Sr2In3Sn (Cm)
functional: r2SCAN
stiffness matrix element C44: 28.1 GPa
stiffness matrix element C55: 19.2 GPa
stiffness matrix element C66: 20.2 GPa
stiffness matrix element C15: -5.0 GPa
stiffness matrix element C25: 7.9 GPa
stiffness matrix element C35: -0.5 GPa

monoclinic Na3P3O6N3H3·H2O (#5)
functional: r2SCAN
stiffness matrix element C44: 22.2 GPa
stiffness matrix element C55: 18.9 GPa
stiffness matrix element C66: 18.8 GPa
stiffness matrix element C15: -3.1 GPa
stiffness matrix element C25: 3.6 GPa
stiffness matrix element C35: 4.7 GPa

tetragonal GdNi4P2 (#136)
functional: r2SCAN
stiffness matrix element C11: 257 GPa
stiffness matrix element C12: 126 GPa
stiffness matrix element C13: 139 GPa
stiffness matrix element C33: 285 GPa
stiffness matrix element C44: 101 GPa
stiffness matrix element C66: 93.9 GPa

monoclinic Th(C2O4)2·2H2O (#15)
functional: r2SCAN+rVV10
stiffness matrix element C46: 4.0 GPa